Calculated properties

Formula, Space group, System, Method, RMS displacement of Si along one axis at 298 K (r2SCAN) [Å]
Rb2SiS3, C2/m, element: Si, "r²SCAN, harmonic", 0.128